DFT results

The (0001) surface of Rh (R-3m) (6.5 Å film) was studied in PET-MAD-S 1.6 (machine-learned potential), where its surface energy equals 2.2 J/m².